First-principles data

Compound, Case, Method, Remark, Calculated Eg (counting any defect levels) [eV]
tetragonal (P42/nmc) HfO₂:Ca with Ca at a cation-site fraction of 3.12% and compensating V_O at an O-site fraction of 1.56%, "on a (001) polar-phase template at 0% epitaxial strain, in its own energetically favored orientation, one Hf₃₁CaO₆₃ quasirandom configuration", r2SCAN+rVV10, not checked against measurements, 4.64